Task: estimate the DFT (PBEsol) result for neutral antisite Ca on the Ba sublattice (Ca_Ba) in Ba2CaRuO6 (I4/m) (30-atom simulation cell, with respect to the elemental phases) (remark: not the ground state).
Answer: formation enthalpy 0.71 eV

Task: estimate the r2SCAN meta-GGA result for a Hg-on-Zn substitution (Hg_Zn) (site 1 of 2) in Mg2CdZn2Te5 (P1) (1/6 substitution).
Answer: computed maximum gap around the Fermi energy 1.479 eV and computed HOMO-LUMO gap 1.479 eV

Q: What does r2SCAN meta-GGA give for the (10-10) facet of NiSn (P6/mmm) (10.6 Å thin film)?
A: The mean NN distance is 2.546 Å, the distance between the top and bottom atomic planes of the slab is 9.124 Å and the shortest interatomic distance is 2.451 Å.

Q: What does HSE06 hybrid DFT give for the (010) surface of PtAuAg2 (C2/m) (7.1 Å film) (remark: doubtful)?
A: The DOS within ~0.2 eV of EF is 0.299 states/eV per atom.

Q: What does HSE06 hybrid DFT give for SrCuMnTe3 (P21/m) (remark: doubtful: it includes the strain energy of another functional's geometry)?
A: The ΔEf is -0.85 eV/atom.

Task: estimate the HSE06 hybrid DFT result for neutral antisite Fe on the Pt sublattice (Fe_Pt) in FeRh2Pt (P4/mmm) (32 atoms per supercell).
Answer: DOS within ~0.4 eV of EF 0.486 states/eV per atom, spin polarisation near the Fermi level 10.59 %, total magnetic moment per cell 39.47 μB and largest atomic spin magnetic moment 3.707 μB

Task: estimate the DFT (PBEsol) result for CrPd14Ga (P4/mmm).
Answer: DOS within ~0.4 eV of EF 1.248 states/eV per atom, spin polarisation near the Fermi level 16.64 % and largest atomic spin magnetic moment 2.756 μB

Task: estimate the r2SCAN meta-GGA result for MgZnGeSi2O8 (Cm).
Answer: atomic volume 10.6 Å3/atom

Task: estimate the rMS-RPBEl result for Mg3Ag12Al (P4/mmm).
Answer: DOS within ~0.4 eV of EF 0.296 states/eV per atom

Task: estimate the r2SCAN meta-GGA result for Cd4HgS2Se3 (R3m).
Answer: hole effective mass mh* harmonically averaged over directions 0.197 m0

Task: estimate the DFT (PBEsol) result for a Ti-on-Zr substitution (Ti_Zr) in Zr2MoGe2 (P4/mbm) (1/12 substitution).
Answer: substitution energy E_sub 0.51 eV

Q: What does BEEF-vdW give for a Cd-on-Ta substitution (Cd_Ta) (site 2 of 2) in 4Hb-tantalum disulfide (1/12 substitution)?
A: The DOS within ~0.4 eV of EF is 0.479 states/eV per atom.